Simulation summary

When an H atom (of a hydroxyl; nearest O at 0.962 and 2.98 Å; its O has Zn at 2.05 Å (which has 4 O), In at 2.16 Å (5 O)) at interstitial H (charge -1; as a hydroxyl; nearest metals Zn at 2.7 Å, In at 2.8 Å, Ga at 2.8 Å, In at 3.0 Å and Zn at 3.1 Å) in low-density amorphous InGaZnO4 (5.24 g/cm³) is calculated with HSE06 on r2SCAN geometries (remark: such values missed their lab check, which had only other elements; a learned potential made the glass; metals trap two of the electrons, and in HSE06 such forms are almost never as stable as charge +1; includes a lasting rearrangement of the glass), the ²H quadrupole coupling constant C_Q is 0.319 MHz and the asymmetry parameter of the nuclear quadrupole interaction is 0.04.